Calculated properties

| Compound | Symmetry | System | Theory | Remark | ¹⁷O HFC principal value A_ii (lowest in magnitude) [MHz] | Intermediate-magnitude principal value of the ¹⁷O hyperfine tensor [MHz] | Principal component of A(¹⁷O) with the largest absolute value [MHz] | Core-polarization contribution to the ¹⁷O isotropic hyperfine coupling constant [MHz] |
|---|---|---|---|---|---|---|---|---|
| ZrSiO4 | I41/amd | F on O's site next to N on O's site, charge +1, spin 1/2, about Cs symmetry, nucleus: O with 1 Si at 1.63 Å and 2 Zr at 2.12 to 2.33 Å, 2.99 Å from the atom with the most spin, mean of 2 alike | HSE | - | -1.50 | -1.60 | -7.77 | 1.50 |
| monoclinic HfO2 | P21/c | Se on O's site, charge -1, spin 1/2, on the O site with 3 Hf at a mean 2.08 Å, about C1 symmetry, nucleus: O with 3 Hf at 2.03 to 2.18 Å, 2.18 Å from the atom with the most spin | HSE | - | -0.04 | -1.02 | -7.60 | 0.62 |
| alpha-Al2O3 | R-3c | F on O's site next to Ge on Al's site, charge +1, spin 1/2, about C1 symmetry, nucleus: O with 3 Al at 1.85 to 1.99 Å and 1 Ge at 1.89 Å, 1.89 Å from the atom with the most spin | HSE | this charge is never the stable one | -76.3 | -76.4 | -133 | 14.2 |
| m-zirconium oxide | - | Si(Zr)–N(O) complex, charge +2, spin 1/2, on the O site with 3 Zr at a mean 2.09 Å, about C1 symmetry, nucleus: O with 1 Si at 1.71 Å and 2 Zr at 2.16 to 2.21 Å, 2.38 Å from the atom with the most spin | HSE | - | -16.4 | -16.9 | -36.9 | 5.02 |
| cubic gallium monoarsenide | - | Te(As)–O(As) complex, charge +1, spin 1/2, about C1 symmetry, nucleus: O with 3 Ga at 1.97 to 2.02 Å, part of the defect, 3.04 Å from the atom with the most spin | HSE | this charge is never the stable one | -141 | -141 | -158 | 1.12 |
| ordered Hf0.5Zr0.5O2 | Pc | point defect Rh(Hf), polar orthorhombic phase, Hf and Zr in alternate (001) planes, charge +1, spin 1, about C1 symmetry, nucleus: O with 1 Rh at 2.04 Å, 2 Zr at 2.14 to 2.27 Å and 1 Hf at 2.40 Å, 2.04 Å from the atom with the most spin | HSE | - | -1.29 | -2.34 | -23.2 | 5.28 |
| zircon-type hafnium(IV) silicate | - | point defect Sn(Hf), charge +1, spin 1/2, about C1 symmetry, nucleus: O with 1 Si at 1.66 Å and 2 Hf at 2.20 to 2.27 Å, 2.35 Å from the atom with the most spin | HSE | - | 5.38 | 6.64 | -153 | 44.7 |
| cubic yttrium(III) oxide | - | Hf(Y)–Ca(Y) complex, charge +1, spin 1/2, on the Y site with 6 O at a mean 2.28 Å and the Y site with 6 O at a mean 2.28 Å, about C1 symmetry, nucleus: O with 4 Y at 2.22 to 2.37 Å, 2.99 Å from the atom with the most spin | HSE | - | 0.34 | 0.53 | -21.0 | 5.97 |
| InGaZnO4 (indium gallium zinc oxide) | P2/m | point defect W(In), Ga and Zn ordered in rows, charge +1, spin 1, on the In site with 6 O at a mean 2.19 Å, about C2h symmetry, nucleus: O with 1 Ga at 1.96 Å and 3 In at 2.19 to 2.23 Å, 3.94 Å from the atom with the most spin, mean of 4 alike | HSE | sensitive to the k-mesh | -2.03 | -2.28 | -3.62 | 0.23 |
| alpha-quartz silicon(IV) oxide | P3_221 | Na(i)–N(O) complex, charge +1, spin 1/2, about C1 symmetry, nucleus: O with 2 Si at 1.60 to 1.61 Å, 2.69 Å from the atom with the most spin | HSE | - | 1.08 | 1.28 | -10.3 | 2.84 |
| rutile titanium(IV) oxide | P4_2/mnm | point defect Ir(Ti), charge +2, spin 3/2, about D2h symmetry, nucleus: O with 1 Ir at 1.94 Å and 2 Ti at 2.01 to 2.02 Å, 1.94 Å from the atom with the most spin, mean of 2 alike | HSE | - | -0.79 | 4.88 | -7.98 | 4.16 |
| monoclinic gallia | - | point defect Cd(Ga), charge 0, spin 1/2, on the Ga site with 6 O at a mean 2.00 Å, about C1 symmetry, nucleus: O with 2 Ga at 1.81 to 1.90 Å and 1 Cd at 2.17 Å, 3.42 Å from the atom with the most spin | HSE | - | 4.18 | 4.29 | -23.8 | 7.85 |
| rutile germanium oxide | P4_2/mnm | point defect Os(Ge), charge 0, spin 1, about D2h symmetry, nucleus: O with 3 Ge at 1.88 to 1.91 Å, 3.93 Å from the atom with the most spin, mean of 8 alike | HSE | - | -0.87 | -0.92 | -2.00 | 0.17 |
| B4 zinc monoxide | - | point defect Pb(Zn), charge +1, spin 1/2, about C3v symmetry, nucleus: O with 3 Zn at 2.00 to 2.01 Å and 1 Pb at 2.19 Å, 2.19 Å from the atom with the most spin, mean of 4 alike | HSE | - | -59.2 | -59.4 | -142 | 22.5 |
| MgO (magnesium monoxide) | Fm-3m | N(O)–Ga(Mg) complex, charge -1, spin 1/2, about C4v symmetry, nucleus: O with 5 Mg at 2.02 to 2.11 Å and 1 Ga at 2.22 Å, 2.22 Å from the atom with the most spin, mean of 4 alike | HSE | this charge is never the stable one | -93.2 | -93.4 | -120 | 5.30 |
| bixbyite indium sesquioxide | - | O(i)–Zr(In) complex, charge 0, spin 1/2, on the In site with 6 O at a mean 2.19 Å, about C1 symmetry, nucleus: O with 1 Zr at 2.08 Å, 1 O at 2.09 Å and 2 In at 2.09 to 2.19 Å, 2.09 Å from the atom with the most spin | HSE | this charge is never the stable one | -12.7 | -13.2 | -208 | 56.7 |